Simulation summary

With r²SCAN+U, we obtain for Ba2NiTe4O10Cl2 (space group P-1) (absolute temperature 300 K) a 50% quantile of the κ_L-weighted phonon frequency distribution of 37 cm-1 and a 90% quantile of the κ_L-weighted phonon frequency distribution of 248 cm-1.